DFT results

PBE+D3(BJ) gives substitutional P on the Se site (P_Se) (site 2 of 3) in TiSn₂Se₆ (P-3m1) (x_P = 16.7%) a theoretical E_gap (HOMO-LUMO) of 0.000 eV.